First-principles data

Formula, Symmetry, Theory, Effective e_33 along the optimum direction [C m⁻²], Piezoelectric coefficient d_33 maximized over crystal orientation [pC/N], Maximum shear piezoelectric coefficient d [pC/N], Absolute hydrostatic piezoelectric constant d_h [pC/N], Piezoelectric voltage constant g_33 maximized over crystal orientation [mV m/N], max. coupling kt² [%]
Al₄ZnAs₄Se, R3m, r²SCAN, 0.10, 0.8, 1.3, 0.7, 9.0, 0.1
ThBa₃Se₇, Imm2, r²SCAN+rVV10 and r²SCAN, 0.32, 7.9, 17.9, 0.8, 73.3, 1.3
Cr₂MnCoO₆, R3, r²SCAN+U and HSE06, 0.37, 1.5, 2.7, 0.6, 14.6, 0.3
MoInMg₂O₆, P1, r²SCAN+U and HSE06, 1.54, 10.2, 13.7, 2.8, 56.7, 5.6
Sr₃Ba₃As₄P₂, P-62m, r²SCAN+rVV10 and r²SCAN, 0.14, 3.9, 7.7, 0.0, 42.2, 0.3
Ti₁₁Ba₂O₂₄, P1, r²SCAN, 0.70, 7.2, 11.8, 2.2, 20.8, 0.5
NbTaAg₆S₈, P-4m2, r²SCAN+rVV10 and r²SCAN, 0.03, 2.8, 4.9, 0.0, 62.3, 0.1
beta-BiKP₂Se₆, -, r²SCAN+rVV10 and r²SCAN, 1.66, 68.8, 80.9, 43.3, 185, 25.6
Zn8Se7S, F-43m, r²SCAN, 0.02, 0.2, 0.3, 0.0, 2.3, 0.0
BaNaP, P-62m, r²SCAN+rVV10 and r²SCAN, 0.03, 0.8, 1.6, 0.0, 5.3, 0.0
FeNiBaF₇, Cc, r²SCAN+U and HSE06, 0.18, 2.3, 4.0, 2.0, 26.3, 0.4
CuBaTeO₆, P312, r²SCAN and HSE06, 0.46, 6.4, 14.3, 0.0, 46.1, 0.9